Simulation summary

At the HSE06 hybrid DFT level, a neutral Te vacancy (site 3 of 3) in Pb6SeTe5 [Pmmm] (24-atom cell, from the pure elements) (remark: doubtful: it includes the strain energy of another functional's geometry) shows a formation energy of 2.2 eV.